According to HSE06 (relaxed in HSE06), a self-trapped hole center in the peroxide configuration (q = +2) in a low-density (5.24 g/cm³) a-InGaZnO4 model (localized within a few Å of an O site at the valence band maximum, originally coordinated by Ga, Zn and In at 1.88, 1.90 and 2.06 Å, respectively) (remark: a learned potential made the glass; not checked against measurements, and a related check on crystals missed; one site in one model) has a correlation energy U of -0.31 eV.

According to DFT (r2SCAN), a Si vacancy near the interface of HfO2/SiO2 on Si0.75Ge0.25(001) strained to Si (7.3 Å into the Si0.75Ge0.25 from interface 1, the upper (001) face of Si0.75Ge0.25 against SiO2, at a site bonded to 2 Ge + 2 Si) (remark: one site in one model; a nearby site is lower; a lower state of another sort isn't counted; not converged with the cell's size; the same calculation in HSE06 missed its lab check) has a disproportionation energy U_eff for 2 D^q → D^(q+1) + D^(q−1), q = +1 of 0.31 eV and a disproportionation energy U_eff for 2 D^q → D^(q+1) + D^(q−1), q = 0 of 0.35 eV.

At the DFT (r2SCAN) level, O2 as a molecular interstitial in an amorphous oxide with cation composition Ga:Zn = 1:5 (mean over sites beside voids) (remark: a learned potential made the glass; not checked against measurements, and a related check on crystals missed) shows a correlation energy U of 0.16 eV.

At the HISS level, O2 as a molecular interstitial in an amorphous oxide with cation composition In:Ga = 1:5 (site by a void, relaxed structure for q = 0: triplet O2, r(O–Ga) = 2.34 Å at one end, no O–metal bond at the other) (remark: a learned potential made the glass; not checked against measurements, and a related check on crystals missed; one site in one model) shows a correlation energy U of 0.88 eV.

According to HSE06 (relaxed in HSE06), the N_O defect in a-In-Ga-Zn-O with a cation ratio of In:Ga:Zn = 2:1:2 (O site originally coordinated by Ga (1.90 Å) and three Zn (2.05, 2.05 and 2.05 Å)) (remark: a learned potential made the glass; not checked against measurements, and a related check on crystals missed; one site in one model) has a correlation energy U of -1.03 eV.

At the DFT (r2SCAN) level, C on Si's site near the interface of nitrided SiO2 on 4H-SiC(11-20) (0.9 Å into the 4H-SiC from interface 2, at a site bonded to 1 C + 2 N + 1 O) (remark: one site in one model; the same calculation in HSE06 missed its lab check) shows a disproportionation energy U_eff for 2 D^q → D^(q+1) + D^(q−1), q = 0 of 3.25 eV and a disproportionation energy U_eff for 2 D^q → D^(q+1) + D^(q−1), q = -1 of 0.43 eV.

At the hybrid DFT (HSE06) level, a-In-Ga-Zn-O (In:Ga:Zn = 1:3:2) containing an O_i defect (site whose q = 0 optimized structure is a peroxide, cation distances 1.96 Å (Ga) and 2.13 Å (Zn) for one O, 1.94 and 2.19 Å (both Ga) for the other) (remark: a learned potential made the glass; not checked against measurements, and a related check on crystals missed; a single hole may be bound too weakly; one site in one model) shows a correlation energy U of -1.06 eV.

According to DD-PBE0, O2 as a molecular interstitial in an amorphous oxide with cation composition In:Ga = 1:2 (located by a void, where at net charge 0 it sits as triplet molecular O2, one end forming a 2.61 Å In–O bond and the other O free of metal bonds) (remark: a learned potential made the glass; not checked against measurements, and a related check on crystals missed; one site in one model) has a correlation energy U of 0.17 eV.

According to hybrid DFT (HSE06), H_i point defect near the interface of a-SiO2 on a-InGaZnO4 (depth of 1.9 Å in amorphous InGaZnO4 from interface 2, 1 O neighbor(s) in charge state +1, 1 O neighbor(s) in charge state -1) (remark: one site in one model; the H stays a proton, with its electrons on the stack's own atoms; this method missed its lab check) has a disproportionation energy U_eff for 2 D^q → D^(q+1) + D^(q−1), q = 0 of -2.21 eV.

At the HISS level, the N_O defect in a-In-Ga-Zn-O with a cation ratio of In:Ga:Zn = 5:1:6 (O site with d(O–Ga) = 1.82 Å and d(O–In) = 2.15, 2.16 Å in the defect-free cell) (remark: a learned potential made the glass; not checked against measurements, and a related check on crystals missed; a single hole may be bound too weakly; one site in one model; may include the glass's own relaxation) shows a correlation energy U of 0.17 eV.

At the hybrid DFT (HSE06) level, O2 as a molecular interstitial in an amorphous oxide with cation composition In:Zn = 5:1 (at a site beside a void where it rests at charge 0 as a triplet O2 molecule, with O bonded to In at 2.65 Å, and O bonded to In at 2.54 Å) (remark: a learned potential made the glass; not checked against measurements, and a related check on crystals missed; one site in one model) shows a correlation energy U of 1.09 eV.

According to TASK, a vacant N site close to the coherent, pseudomorphic Al0.25Ga0.75N/GaN(0001) interface (6.0 Å into the Al0.25Ga0.75N from interface 1, the Ga-face (0001) of GaN against Al0.25Ga0.75N, site bonded to 1 Al + 3 Ga) (remark: one site in one model; the same calculation in HSE06 missed its lab check) has a disproportionation energy U_eff for 2 D^q → D^(q+1) + D^(q−1), q = +2 of -0.34 eV, a disproportionation energy U_eff for 2 D^q → D^(q+1) + D^(q−1), q = +1 of 2.86 eV and a disproportionation energy U_eff for 2 D^q → D^(q+1) + D^(q−1), q = 0 of 0.17 eV.

According to DD-PBE0, N on O's site in amorphous In-Ga-Zn oxide (In:Ga:Zn = 10:1:1) (at an O site originally bonded to In at 2.07 Å, In at 2.10 Å, In at 2.16 Å) (remark: a learned potential made the glass; not checked against measurements, and a related check on crystals missed; a single hole may be bound too weakly; one site in one model) has a correlation energy U of 1.19 eV.

At the DD-PBE0 level, nitrogen incorporated in place of oxygen in an amorphous In-Zn-O network (In-to-Zn ratio of 2 to 1) (on a fourfold-coordinated O site with In (2.09, 2.22, 2.25 Å) and Zn (2.47 Å) neighbors in the pristine host) (remark: a learned potential made the glass; not checked against measurements, and a related check on crystals missed; a single hole may be bound too weakly; one site in one model; includes a lasting rearrangement of the glass) shows a correlation energy U of -2.01 eV.

At the DFT (r2SCAN) level, a-In-Ga-Zn-O (In:Ga:Zn = 1:3:6) containing an O_i defect (at a site where it rests at charge 0 as a peroxide ion, with O bonded to Ga at 1.92 Å, Zn at 2.02 Å, and O bonded to Zn at 2.05 Å, Zn at 2.06 Å, In at 2.65 Å) (remark: a learned potential made the glass; not checked against measurements, and a related check on crystals missed; a single hole may be bound too weakly; one site in one model) shows a correlation energy U of 0.08 eV.

At the hybrid DFT (HSE06) level, a Ge dangling bond (backed by two Si and one Ge) near the interface of SiO2 on relaxed Si0.5Ge0.5(001) (1.4 Å into the Si0.5Ge0.5 from interface 1) (remark: one site in one model; this method failed its lab check on Si and SiC) shows a disproportionation energy U_eff for 2 D^q → D^(q+1) + D^(q−1), q = 0 of 0.58 eV.

According to hybrid DFT (HSE06), O2 as a molecular interstitial in an amorphous oxide with cation composition In:Zn = 1:1 (at a site beside a void where it rests at charge 0 as a triplet O2 molecule, with O bonded to In at 2.39 Å, and O bonded to In at 2.64 Å) (remark: a learned potential made the glass; not checked against measurements, and a related check on crystals missed; one site in one model) has a correlation energy U of 0.23 eV.

According to DD-PBE0, a-Ga2O3:O_i (at a site where it relaxes in charge state 0 to a peroxide ion, with O–Ga bonds of 1.88 and 2.15 Å on one O and 1.98 and 2.08 Å on the other) (remark: a learned potential made the glass; not checked against measurements, and a related check on crystals missed; a single hole may be bound too weakly; one site in one model) has a correlation energy U of -0.74 eV.

According to HSE06 (relaxed in HSE06), nitrogen incorporated in place of oxygen in an amorphous In-Zn-O network (In-to-Zn ratio of 1 to 5) (O site, originally CN = 4 with r(O–Zn) = 1.96, 1.99, 2.01, 2.09 Å) (remark: a learned potential made the glass; not checked against measurements, and a related check on crystals missed; one site in one model) has a correlation energy U of -0.32 eV.

According to TASK, hydrogen interstitial near the interface between orthorhombic Hf0.5Zr0.5O2(100) and amorphous SiO2 (z = 2.7 Å into a-SiO2 (z = 0 at interface 2), nearest bonded atoms 1 O at q = +1, 1 Si and 1 Zr at q = -1) (remark: one site in one model; its depth differs with its charge; the same calculation in HSE06 missed its lab check) has a disproportionation energy U_eff for 2 D^q → D^(q+1) + D^(q−1), q = 0 of -3.83 eV.

According to DFT (r2SCAN), an O vacancy near the interface of SiO2-on-Si(001) (structure model 2) (0.2 Å deep in the a-SiO2 layer measured from interface 1, bonded to 2 Si) (remark: one site in one model; not converged with the cell's size; the same calculation in HSE06 missed its lab check) has a disproportionation energy U_eff for 2 D^q → D^(q+1) + D^(q−1), q = +1 of -1.80 eV.

According to DD-PBE0, nitrogen incorporated in place of oxygen in an amorphous In-Ga-O network (In-to-Ga ratio of 1 to 1) (at an O site originally bonded to Ga at 1.82 Å, In at 2.03 Å, Ga at 2.11 Å) (remark: a learned potential made the glass; not checked against measurements, and a related check on crystals missed; a single hole may be bound too weakly; one site in one model; includes a lasting rearrangement of the glass) has a correlation energy U of -0.42 eV.

According to HISS, a Ga vacancy near the interface of Al2O3 on GaN(0001) (1.6 Å into the GaN from interface 2 (N-face (000-1) GaN against Al2O3), site bonded to 4 N) (remark: one site in one model; the defect moves or rebonds away from this site; not converged with the cell's size; the same calculation in HSE06 missed its lab check) has a disproportionation energy U_eff for 2 D^q → D^(q+1) + D^(q−1), q = +3 of 0.45 eV.

At the hybrid DFT (HSE06) level, nitrogen incorporated in place of oxygen in an amorphous Ga-Zn-O network (Ga-to-Zn ratio of 2 to 1) (O site coordinated by two Ga (1.94, 2.13 Å) and two Zn (1.97, 1.98 Å) in the pristine host) (remark: a learned potential made the glass; not checked against measurements, and a related check on crystals missed; a single hole may be bound too weakly; one site in one model) shows a correlation energy U of -0.34 eV.

At the HISS level, interstitial H near the interface of amorphous ZrO2 on amorphous Al2O3 (0.6 Å into the amorphous Al2O3 from interface 1, bonded to 1 O at charge +1, bonded to 1 Al + 1 Zr at charge -1) (remark: one site in one model; the H stays a proton, with its electrons on the stack's own atoms; the same calculation in HSE06 missed its lab check) shows a disproportionation energy U_eff for 2 D^q → D^(q+1) + D^(q−1), q = 0 of -1.83 eV.

According to DFT (r2SCAN), O_i point defect near the interface of a-HfO2 on a-InGaZnO4 (0.5 Å into the amorphous HfO2 from interface 1, bonded to 1 Hf + 1 O + 1 Zn at charge 0, bonded to 1 Hf + 1 In + 1 Zn at charge -2) (remark: one site in one model; includes a wider rearrangement of the stack; not converged with the cell's size; its depth differs with its charge; the same calculation in HSE06 missed its lab check) has a disproportionation energy U_eff for 2 D^q → D^(q+1) + D^(q−1), q = -1 of -0.78 eV.

According to DFT (r2SCAN), self-trapped holes (a peroxide at charge +2) in amorphous In-Ga-Zn oxide (In:Ga:Zn = 3:1:1) (on atoms within a few Å of an O site at the top of the valence band, originally bonded to Ga at 1.83 Å, Zn at 2.03 Å, In at 2.10 Å) (remark: a learned potential made the glass; not checked against measurements, and a related check on crystals missed; a single hole may be bound too weakly; one site in one model; the holes would rather be in the valence band) has a correlation energy U of 0.44 eV.

At the DFT (r2SCAN) level, a-In-Ga-Zn-O (In:Ga:Zn = 5:1:3) containing an O_i defect (at a site where it rests at charge 0 as a peroxide ion, with O bonded to In at 2.15 Å, In at 2.15 Å, Ga at 2.33 Å, and O bonded to Ga at 1.91 Å, In at 2.51 Å) (remark: a learned potential made the glass; not checked against measurements, and a related check on crystals missed; a single hole may be bound too weakly; one site in one model) shows a correlation energy U of -0.30 eV.

At the DFT (r2SCAN) level, interstitially incorporated O close to where an amorphous Al2O3 film meets bixbyite-phase In2O3(001) (distance to interface 2 = 1.9 Å, in a-Al2O3, local coordination 2 Al + 1 In at q = +2, 4 Al at q = -2) (remark: one site in one model; the defect moves or rebonds away from this site; its depth differs with its charge; the same calculation in HSE06 missed its lab check) shows a disproportionation energy U_eff for 2 D^q → D^(q+1) + D^(q−1), q = 0 of 1.21 eV and a disproportionation energy U_eff for 2 D^q → D^(q+1) + D^(q−1), q = -1 of 0.19 eV.

According to HSE06 (relaxed in HSE06), a +2 charged peroxide defect (self-trapped holes) in amorphous indium gallium zinc oxide (In:Ga:Zn = 2:1:1) (on atoms up to a few Å from an O site at the VB top, whose original bonds measured 1.98 Å to Zn and 2.15, 2.17 and 2.32 Å to In) (remark: a learned potential made the glass; not checked against measurements, and a related check on crystals missed; one site in one model; a lower form of another sort isn't counted) has a correlation energy U of -1.22 eV.

According to DFT (r2SCAN), an O vacancy near the interface of HfO2/SiO2 on Si(001) (site bound to 3 Hf in a-HfO2, 1.6 Å away from interface 2, the first between SiO2 and HfO2) (remark: one site in one model; the defect moves or rebonds away from this site; a lower structure may be missing; the same calculation in HSE06 missed its lab check) has a disproportionation energy U_eff for 2 D^q → D^(q+1) + D^(q−1), q = +1 of -0.20 eV.

At the TASK level, an O vacancy near the interface of amorphous HfO2 on amorphous InGa3Zn2O8 (5.5 Å into the amorphous HfO2 from interface 2, at a site bonded to 4 Hf) (remark: one site in one model; a nearby site is lower; a lower state of another sort isn't counted; a lower structure may be missing; the same calculation in HSE06 missed its lab check) shows a disproportionation energy U_eff for 2 D^q → D^(q+1) + D^(q−1), q = +1 of 0.58 eV.